Simulation summary

formula	symmetry	case	theory	remark	substitution energy [eV]
monoclinic AlIn2ScN4	P2/m	Zn dopant on an Al site (Zn(Al)), 1 in 4	DFT-PBEsol	-	3.26
tetragonal BiLi	P4/mmm	Ge dopant on a Bi site (Ge(Bi)), 1 in 16	AM05	doubtful: it includes the strain energy of another functional's geometry	0.65
monoclinic ScBa2P2	C2/c	C dopant on a P site (C(P)), 1 in 12	DFT-PBEsol	-	3.22
PuNi5	P6/mmm	Au substituting for Ni (6-fold site), 1 in 30	SOGGA	doubtful: it includes the strain energy of another functional's geometry	0.43
rhombohedral PbLa3C	R-3m	Al dopant on a Pb site (Al(Pb)), 1 in 7	DFT-r2SCAN	-	1.31
In2Al3As3Sb2	Imm2	Sn substituting for Sb (next to 4 Al), 1 in 10	AM05	doubtful: it includes the strain energy of another functional's geometry	1.22
tetragonal Zr3Te	P4/mmm	S dopant on a Te site (S(Te)), 1 in 8	r2SCAN+SOC	-	-0.19
SnZrTeS3	-	Bi dopant on a S site (Bi(S)) (site 1 of 3) in a sheet, 1 in 18	PET-MAD-S 1.6 (machine-learned potential)	-	2.67
tetragonal In3Au2Sb	P-4m2	Ga dopant on an Au site (Ga(Au)), 1 in 8	DFT-HSE06	-	0.89
chalcopyrite cadmium germanium diarsenide	I-42d	Ca dopant on a Cd site (Ca(Cd)), 1 in 10	TM	doubtful: it includes the strain energy of another functional's geometry	-1.24
tetragonal Pd9Ta2Mg	P4/mmm	Mo dopant on a Ta site (Mo(Ta)), 1 in 8	BEEF-vdW	doubtful: it includes the strain energy of another functional's geometry	1.76
benitoite-type BaSi4O9	-	B dopant on a Si site (B(Si)) (6-fold site), 1 in 8	GAM	doubtful: it includes the strain energy of another functional's geometry	4.85